SCAN predicts that In3AlN4 (No. 8) (-0.75% biaxial strain in the (010) plane) has a calculated band gap of 0.75 eV.

GW (G0W0 from PBEsol) gives SnSi7 (No. 215) a calculated band gap of 0.62 eV.

r²SCAN predicts that Ga3PAs2 (No. 44) has a calculated band gap of 1.38 eV.

SCAN gives GaAlSb2 (C2/m) (+2% biaxial strain in the (001) plane) a calculated band gap of 0.00 eV.

GGA-PBE gives FeCoB2 (P21/m) (+1.6% biaxial strain in the (001) plane, other dimensions held) a calculated band gap of 0.00 eV.

GGA-PBE predicts that Nb3Ga3N8 (No. 6) has a calculated band gap of 1.61 eV.

LDA (VWN)+SOC predicts that Sn2PbSe3 (No. 164) has a calculated band gap of 0.24 eV.

GGA-PBEsol predicts that Sn4C3Ge (P3m1) (+1.5% biaxial strain in the (11-20) plane, other dimensions held) has a calculated band gap of 0.00 eV.